Calculated properties

compound; space group; system; method; remark; result
3C-SiC; F-43m; I on C's site, charge +3, no free-carrier scattering, 1e20 defects/cm³; HSE06 (partly with r²SCAN force constants) + T-matrix and Boltzmann transport; "the same calculation in r2SCAN missed its lab check on dopants that give free carriers; the defect's scattering is probably a little low; may not be converged in the phonon mesh; from a small supercell, whose images affect the defect strongly"; phonon thermal conductivity at 300 K with defect-induced force-constant changes but no mass difference 303 W m⁻¹ K⁻¹
uncovered (111) face of iridium; -; Zr atom (bonded to 3 N and 5 C) of intact adsorbed ZrCp(NMe2)3, adsorbed at a surface density of 0.98 × 10¹⁴ per cm²; PBEsol ΔSCF on r²SCAN+rVV10 geometries; "its lab check passed, but had no case like this; its calibration, in a metal, may not carry over; at best metastable, as a reacted form is lower; less sure for a transition metal in a compound"; Zr 3d5/2 binding energy (referenced to the Fermi level, calibrated to one measured line) 180.42 eV
bare Mo(110); -; "reaction MoCl5 → MoCl4* + Cl* at a full inhibitor layer of 3-hexyne (bound by hexyne → C6H9* + ½ H2; 3.3 per nm²), 1.54 nm² cell, gas at 10 Pa"; transition-state theory on optB88-vdW//r²SCAN+rVV10; "not checked against measurements; each molecule is taken to wait as the bound ion; from a constrained structure, not a true saddle; the adsorbed precursor is ionized, so this holds only at about one per cell; the top may be a constrained point on the way into the layer; with estimated vibrations"; "Arrhenius activation energy for reaction from the adsorbed state (400 °C) 0.66 eV; log10 of the first-order rate constant for reaction of the adsorbed species, in s⁻¹, at 400 °C 7.3; base-10 logarithm of the per-site forward rate in s⁻¹ at 400 °C, assuming no reverse reaction 4.0"
gaseous ReOBr⁺; -; quartet, cation of: bromooxorhenium; ωB97X-D3(BJ); -; "internuclear separation R(Re–O) 1.647 angstrom; internuclear separation R(Re–Br) 2.301 angstrom; θ_Br-Re-O 130 degrees"
free pair of neutral calcium and nickel atoms; -; lowest state identified, negative values mean the nickel end is negative; scalar-relativistic r²SCAN; -; "dipole moment function μ(R) at R = 0.2 Å 1.29 D; dipole moment function μ(R) at R = 0.25 Å -3.87 D; dipole moment function μ(R) at R = 0.3 Å -4.08 D; dipole moment function μ(R) at R = 0.35 Å -4.26 D; dipole moment function μ(R) at R = 0.4 Å -0.15 D; dipole moment function μ(R) at R = 0.45 Å -2.18 D"
diamond cubic Si; Fd-3m; Sn on Si's site next to interstitial C, charge -1, spin 1/2, about Cs symmetry, nucleus: Si with 4 Si at 2.33 to 2.36 Å, 3.72 Å from the atom with the most spin, mean of 2 alike; r²SCAN on HSE06 geometries; probably depends on the cell's size; N↑ − N↓ in the atom's Voronoi cell 0.027 electrons
the gas-phase protolysis MoOCl4 + (CH3)2NNH2 → MoO(CH3N(CH3)NH)Cl3 + HCl; -; -; ωB97M-V//ωB97X-D3(BJ); this method missed its lab check on activation energies; activation enthalpy ΔH‡ at 298 K for the singlet pathway from isolated reactants -56.8 kJ mol⁻¹
uncovered (111) face of platinum; -; "O atom (in C9H9O3Ru; bonded to C; O-C 1.15 Å) of the adsorbed product of the step Ru(dmbd)(CO)3 → C9H9O3Ru* + H* (Ru(dmbd)(CO)3 dissociates at a C-H bond of one of the diene's methyls; dmbd = 2,3-dimethylbutadiene), adsorbed at a surface density of 0.94 × 10¹⁴ per cm²"; RPBE ΔSCF on r²SCAN+rVV10 geometries; "its lab check passed, but had no case like this; the program warned about the relaxation's electronic state; the product may have lower forms; a charge-transfer final state, so the main line may lie higher"; O 1s binding energy (referenced to the Fermi level, calibrated to one measured line) 532.69 eV
zinc-blende InSb; F-43m; Si on In's site, with the pure elements as reservoirs; HSE06; "an unsure finite-size correction; not checked against measurements"; "formation energy with the Fermi level at midgap 1.00 eV; energetically most favorable charge state, Fermi level halfway between VBM and CBM 1 e; defect formation energy of the +1 charge state for E_F at the valence band edge 0.81 eV"
B-niobia; -; Ta at an interstitial site (Taᵢ), μ_i = μ_i(pure element) for every species; HSE06; "a lower state may be missing; an unsure finite-size correction; the guest may have taken a host atom's site; a hybrid suits this metal reservoir poorly; not checked against measurements"; "formation energy with the Fermi level at midgap -8.25 eV; energetically most favorable charge state, Fermi level halfway between VBM and CBM 5 e; defect formation energy of the +5 charge state for E_F at the valence band edge -18.68 eV"
rock-salt AlN co-doped with 12.5 at.% Zn and 12.5 at.% Hf (cation basis); -; fully relaxed, single Al₃₆Zn₆Hf₆N₄₈ SQS; PBEsol; the same calculation in r2SCAN+rVV10 missed its lab check; relative energy (wurtzite phase = 0) 178.8 meV per formula unit
HfZrO4; P21; B on Hf's site, an ordered alloy; G0W0 from r²SCAN + r²SCAN relaxation energies; "the carriers may be the host's own; a charge may not be stable; the host's gap may be too narrow; the carriers probably lie mostly on the host's atoms; not converged with the cell's size; not checked against measurements"; (3+/2+) thermodynamic transition level above the valence band edge 0.85 eV
Al₀.₂₅Ga₀.₇₅N(0001)–Al₂O₃ interface structure; -; "Ga atom (bonded to 3 N at 1.87 Å; 2.4 Å from the defect's centre; 5.9 Å into the Al0.25Ga0.75N from the interface at the Ga face (0001) of Al0.25Ga0.75N) at an N vacancy (charge +3; 6.1 Å into the Al0.25Ga0.75N from the interface at the N face (000-1) of Al0.25Ga0.75N) in a stack"; HSE06 ΔSCF; "atoms' shifts narrowly missed their lab check; one small model of the interface; the glass has partly ordered"; defect-induced shift in the Ga 2p binding energy of the same atom 2.02 eV
amorphous In-Ga-Zn oxide (In:Ga:Zn = 2:1:1); -; "In atom (neighbours O at 2.18, 2.21, 2.27, 2.32, 2.34 and 2.45 Å; nearest metal Zn at 3.03 Å; 4.38 Å from the defect) at an O vacancy (charge +1; the missing O was bonded to 1 In and 2 Ga; nearest metals Ga at 1.8 Å, In at 2.0 Å, Ga at 2.2 Å, Zn at 3.4 Å and In at 3.6 Å)"; LAK on r²SCAN geometries; "a learned potential made the glass; this form is never the stable one in HSE06"; "integrated s spin density within the atom's PAW sphere 0.004 electrons; l = 1 projected spin population in the atom's PAW augmentation sphere 0.001 electrons; local d spin magnetization in the PAW sphere 0.000 electrons"
2H-MoTe2 (P63/mmc) with As on 2.08% of the Te sites (5.4×10²⁰ cm⁻³); -; bulk layered crystal, periodic array of neutral dopants, at the undoped r2SCAN+rVV10 lattice, no spin-orbit coupling; TASK on r²SCAN+rVV10 geometries; the same calculation in HSE06 missed its lab check; "Moss–Burstein shift from rigid-band doping of the pure host to the same hole concentration 0.100 eV; optical effective mass of the undoped host at the same hole concentration in the rigid-band approximation 1.13 m0; unscreened intraband plasma energy ħω_p of the dopant-free host with the Fermi level rigidly shifted to the same hole density 0.813 eV"
amorphous In-Ga-Zn-O (In:Ga:Zn = 5:1:6); -; pristine, quenched model 1; HSE06 ΔSCF on r²SCAN geometries; "such values missed their lab check; a learned potential made the glass"; "change in the average core-level separation E_b(O 1s) − E_b(In 3d) compared with the In₂O₃ crystal -0.05 eV; offset of the mean oxygen 1s minus gallium 2p binding-energy difference from the crystalline beta-Ga₂O₃ value -0.54 eV; change in the average core-level separation E_b(O 1s) − E_b(Zn 2p) compared with the ZnO crystal -0.44 eV"
reaction Ta((CH3)3CN)(N(CH3)2)2(NH3)* → Ta((CH3)3CN)(N(CH3)2)2* + NH3* on N-terminated ε-TaN(10-11); -; -; rev-vdW-DF2; -; "Ta-N bond length in the transition state (breaking bond) 2.87 angstrom; abs(ν_imag) at the TS, rigid slab 64 cm^-1; net QTAIM charge on the adsorbate in the transition state -0.20 e; zero-point vibrational energy correction to the forward reaction barrier -0.12 eV"
the aqueous cleavage of the Ge-Si bond of Ge(OSiH3)3-SiH3 (a cluster model of SiGe under its native oxide) by water; -; 3 further explicit waters, in pure water, an alternative to the lowest path found, associative path; LC-ωPBE-D3(BJ)/SMD//B3LYP-D4; "this method missed its lab check; ωB97M-V's barriers for Ge and SiGe are far above those from measured etch rates"; Δ‡G at 25 °C (greatest increase from the reactants or any preceding local minimum) 195.1 kJ mol⁻¹
InBr₃(s) → InBr₃(g); -; layered C2/m structure, 2 f.u. per primitive cell; r²SCAN+rVV10//rev-vdW-DF2; "the same calculation in rev-vdW-DF2 missed its lab check on differences between like compounds; the volume may be wrong, to judge by measurements"; "magnitude of the static lattice energy (vibrations neglected) 154.6 kJ mol⁻¹; subl. enthalpy (298 K) 149.8 kJ mol⁻¹"
clean C54 TiSi₂(001) surface; -; "C atom (bonded to H, 2 C and Ru, and to Ti of the surface; C-C 1.44 Å, C-Ru 2.22 Å, C-surface Ti 2.52 Å) of intact adsorbed RuCp2, adsorbed at a surface density of 0.64 × 10¹⁴ per cm²"; PBEsol ΔSCF on r²SCAN+rVV10 geometries; "not checked against measurements; the thin slab distorts; the surface is metastable, as it has a lower form; partly dissociated, with a bond stretched by over 18%"; binding-energy shift ΔE_B of the C 1s level from that of C bound to H, 2 C and Ru in gaseous Cp2Ru after addition of the adsorbate-free surface's work function φ -1.15 eV
Ge dangling bond (backed by two Ge and one O) with P in place of the Ge near the interface of SiO2 on Ge(001); -; z = 0.6 Å into Ge, with z = 0 at interface 1; r²SCAN; "one site in one model; shallow levels aren't counted"; charge state of lowest formation energy over the whole Ge band gap 0.00 e
non-crystalline In₂O₃; -; "O atom (bonded to 3 In; 2.70 Å from the defect) at interstitial H (charge -1; as H on metal; nearest metals In at 1.8 Å, In at 2.0 Å, In at 2.2 Å, In at 3.0 Å and In at 3.4 Å)"; r²SCAN; "such values missed their lab check; a learned potential made the glass; usually not the lowest form at this charge; includes a lasting rearrangement of the glass"; "¹⁷O QCC (C_Q) 4.47 MHz; asymmetry η_Q of the quadrupole coupling tensor 0.64"
homogeneous gas-phase protolytic reaction between TiCl₄ and N₂H₄ producing Ti(NH₂NH)Cl₃ and HCl; -; -; ωB97X-D3(BJ); -; "length of the newly formed Ti–N bond in the first product 1.83 angstrom; first-product Mayer bond order for the newly created Ti–N bond 1.48; Ti Hirshfeld charge (first product) 0.42 e; H–Cl internuclear separation for the new bond in the second-listed product 1.28 angstrom; Mayer bond index for the H-Cl bond formed in the second product 0.99"
uncovered (0001) face of ruthenium; -; "C atom (in C3NiO3; bonded to O and Ni, and to Ru of the surface; one of 2 alike) of the adsorbed product of the step Ni(CO)4 → Ni(CO)3* + CO*, adsorbed at a surface density of 0.99 × 10¹⁴ per cm²"; RPBE ΔSCF on r²SCAN+rVV10 geometries; "not checked against measurements; the product may have lower forms"; XPS chemical shift of C 1s vs. C bonded to O and Ni in the free Ni(CO)₄ molecule, corrected by adding the adsorbate-free surface's work function -3.30 eV
1T-nickel ditelluride; -; crystal structure from r2SCAN; r²SCAN + spin-orbit coupling; without dispersion, so weakly bound layers or chains may lie too far apart; "(ρ₀λ)_a, constant mean free path 15.4 ×10⁻¹⁶ Ω m²; product of bulk resistivity and electron mean free path for current along c, with constant mean free path 15.6 ×10⁻¹⁶ Ω m²; ρλ (constant λ, from direction-averaged σ) 15.5 ×10⁻¹⁶ Ω m²"
wurtzite zinc(II) oxide; P6₃mc; C on the O site (CO), charge +1, spin 3/2, about C3v symmetry, nucleus: O with 4 Zn at 1.93 to 2.00 Å, 3.22 Å from the atom with the most spin, mean of 9 alike; r²SCAN on HSE06 geometries; this charge is never the stable one; "¹⁷O nuclear quadrupole coupling e²Qq/h -0.63 MHz; N↑ − N↓ in the atom's Voronoi cell 0.046 electrons"
surface reaction Ti(NH)I(ads) → Ti(HI)N(ads) on TiN(100) with N/Ti termination; -; -; harmonic transition-state theory on r²SCAN+rVV10//rev-vdW-DF2; the same calculation in rev-vdW-DF2 missed its lab check on barriers; "log10 k_f(200 °C) in s⁻¹ -21.4; log10 k_f(300 °C) in s⁻¹ -15.3; log10 k_f(400 °C) in s⁻¹ -11.0; common logarithm of the rate constant of the back reaction in s⁻¹ at 300 °C 10.4"
reduced-density amorphous InGaZnO₄ (ρ = 4.75 g cm⁻³); -; 24 Ga atoms, pristine, quenched model 3; HSE06 on r²SCAN geometries; "such values missed their lab check; a learned potential made the glass"; "mean absolute C_Q(⁷¹Ga) (all sites) 16.9 MHz; average magnitude of C_Q(⁷¹Ga) for the 23 Ga atoms bonded to 4 O 17.0 MHz"
Al/Sc-terminated Al₃Sc(111) with one Sc atom 4.9 Å below the surface replaced by Br; -; Br moves off-site on relaxation; RPBE on rescaled rev-vdW-DF2 geometries; the same calculation in rev-vdW-DF2 missed its lab check on pure metals; formation energy of substitutional Br on the Sc site relative to HBr(g) − 1/2 H₂(g) and Sc(s) 4.89 eV
sapphire (aluminium oxide); -; H–H defect pair (Hᵢ–Hᵢ), charge -1, spin 1/2, about C1 symmetry, nucleus: O with 4 Al at 1.86 to 2.11 Å and 1 H at 2.02 Å, 2.02 Å from the atom with the most spin; PBEsol on HSE06 geometries; this charge is never the stable one; "¹⁷O hyperfine coupling (A_xx + A_yy + A_zz)/3 -37.0 MHz; anisotropic ¹⁷O hyperfine coupling constant b (A∥ = a + 2b) -10.9 MHz; ¹⁷O nuclear quadrupole coupling e²Qq/h 1.84 MHz; N↑ − N↓ in the atom's Voronoi cell 0.063 electrons"
Sc-doped wurtzite GaN with Sc on 50% of cation sites; -; (0001) film, ε_xx = ε_yy = 0%, single SQS cell (Ga₂₄Sc₂₄N₄₈); LDA; not checked against measurements; "cell parameter a 3.358 angstrom; c-axis length 5.006 angstrom"
the aqueous cleavage of the Si-N bond of Si(OH)3-NH2 (a cluster model of silicon nitride) by H3PO4; -; 4 further explicit waters, etchant at 1 mol/L, associative path; ωB97M-V/C-PCM//B3LYP-D4; "this method missed its lab check; the change with temperature is unreliable; ωB97M-V's Si-N barriers are far below those from measured etch rates"; "log10 k (Eyring, per bond, k in s⁻¹, 80 °C, 1 M etchant) 10.9; log10 k (Eyring, per bond, k in s⁻¹, 160 °C, 1 M etchant) 9.3"